Computed values

r2SCAN meta-GGA predicts that trigonal Be2YLiH8 in P-3m1, No. 164 has an ab-plane effective electron mass of 0.51 m_0 and an effective mass of electrons along the crystallographic c axis of 3.7 m_0.
r2SCAN+U predicts that monoclinic CoP4O12 in P21, No. 4 has an n-type DOS effective mass of 15 m_0, a conduction band effective density of states Nc at 300 K of 1.4e+21 cm⁻³, a ΔE to next CB (same spin) of 0.00 eV, a hole mass of 8.1 m_0, a hole density-of-states effective mass of 7.0 m_0 and a Nv at 300 K of 4.6e+20 cm⁻³.
r2SCAN meta-GGA gives monoclinic Mo5Nb in C2/m, No. 12 an interband imaginary permittivity ε″ at 0.5 eV of 28, an interband imaginary permittivity ε″ at 0.75 eV of 21, an interband imaginary permittivity ε″ at 1 eV of 26, an interband imaginary permittivity ε″ at 1.25 eV of 31, an interband imaginary permittivity ε″ at 1.5 eV of 33 and an interband imaginary permittivity ε″ at 2 eV of 29.
HSE06 hybrid DFT predicts that monoclinic CoAgSe4 in P2/m, No. 10 has a calculated band gap Eg of 0.00 eV.